{"formula": "SnInPd", "sg": "F-43m", "xc": "r2SCAN", "elastic constant C11 [GPa]": 125, "elastic constant C12 [GPa]": 71.0, "elastic constant C44 [GPa]": 31.6}
{"formula": "GaFe8Nb3", "sg": "P3m1", "xc": "r2SCAN", "elastic constant C11 [GPa]": 282, "elastic constant C12 [GPa]": 104, "elastic constant C13 [GPa]": 93.1, "elastic constant C33 [GPa]": 297, "elastic constant C44 [GPa]": 66.7, "elastic constant C14 [GPa]": 0.8}